DFT results

r2SCAN+SOC gives a (100)-oriented CaAu₂GaAl surface (I4̄m2) (6.2-Å-thick slab) an electron work function of 3.8 eV.